Formula & Space group & Case & Theory & Remark & Result \\
\hline
Tl4O3 & P21/m & - & r2SCAN + SOC & The undoped crystal's own electrons and holes change the coefficient by 10 μV/K or more up to 10¹⁹ per cm³ at 900 K, and the second set's often at heavier doping and lower temperature too. Those values hang on the gap, and on giving electrons and holes the same relaxation time. r2SCAN usually makes a gap too narrow. HSE06 gives these bands a gap of 1.19 eV & undoped conductivity over relaxation time (600 K) 0.0012 ×10¹⁸ per Ω m s; undoped conductivity over relaxation time (900 K) 0.041 ×10¹⁸ per Ω m s \\
orthorhombic Ca$_{4}$MgSi$_{2}$N$_{6}$ & Fddd & - & r²SCAN & - & rms displacement along one axis at 298 K (Ca) 0.091 Å; rms displacement along one axis at 298 K (Mg) 0.089 Å; rms displacement along one axis at 298 K (Si) 0.065 Å; rms displacement along one axis at 298 K (N) 0.083 Å \\
tetragonal silver magnesium oxide Ag$_{2}$MgO$_{4}$ & I4$_{1}$/a & - & r2SCAN + SOC & The undoped crystal's own electrons and holes change the coefficient by 10 μV/K or more up to 10¹⁸ per cm³ at 900 K, and the second set's often at heavier doping and lower temperature too. Those values hang on the gap, and on giving electrons and holes the same relaxation time. r2SCAN usually makes a gap too narrow; The holes are so heavy that they may hop rather than move in bands, which the calculation assumes & undoped Seebeck coefficient with scattering by density of states (900 K) -745 μV/K \\
orthorhombic mercury(II) hydroxide fluoride & P2$_{1}$2$_{1}$2$_{1}$ & p-type transport & HSE06 + SOC & - & Seebeck coefficient at 300 K (doping 1e+18 per cm³) 626 μV/K; Seebeck coefficient at 300 K (doping 1e+19 per cm³) 430 μV/K; Seebeck coefficient at 300 K (doping 1e+20 per cm³) 247 μV/K; Seebeck coefficient at 300 K (doping 1e+21 per cm³) 107 μV/K \\
YScS3 & Pnma & - & r²SCAN & - & static dielectric constant 20.3 \\
trigonal AlSiCN & P3m1 & calculated at 300 K & r²SCAN & - & cubic forces at classical thermal displacements percent of harmonic 11; four phonon percent of heat carrying phonons scattering 2; tunnelling percent of conductivity 0.00 \\
FrLuMo2O8 & P-3m1 & - & r2SCAN+U & - & mean on site force constant (Fr) 26 N/m; mean on site force constant (Lu) 236 N/m; mean on site force constant (Mo) 1000 N/m; mean on site force constant (O) 259 N/m \\
hexagonal gallium(III) sulfide & P6$_{1}$ & - & r²SCAN & - & mean longitudinal polar phonon 33 meV \\